- C dangling bond with three Si back bonds near the interface of SiO2 on 4H-SiC{0001} polar faces, d = 0.9 Å into 4H-SiC, interface 2: SiO2/C-face 4H-SiC(000-1): HSE06 hybrid DFT (remark: one site in one model; one charge is only metastable; this method failed its lab check) thermodynamic transition level ε(+1/0) relative to the 4H-SiC valence band maximum -0.14 eV